DFT results

Task: estimate the r2SCAN result for TaFeCoPt (space group Pmmm).
Answer: CIE 1976 lightness 82, a* (CIELAB colour) -2, b* (CIELAB color) 1 and chroma (C*ab) 2